With r²SCAN, we obtain for an O atom (bonded to 3 In and 1 Ga; 3.07 Å from the defect) at interstitial H (charge +1; as a hydroxyl; nearest metals Zn at 2.4 Å, In at 2.6 Å, Ga at 2.6 Å, In at 2.8 Å and In at 2.9 Å) in a-InGaZnO4 obtained at a quenching rate of 270 K ps⁻¹ (remark: such values missed their lab check; a learned potential made the glass) a nuclear quadrupole coupling constant C_Q of ¹⁷O of 3.04 MHz and an EFG asymmetry parameter η of 0.74.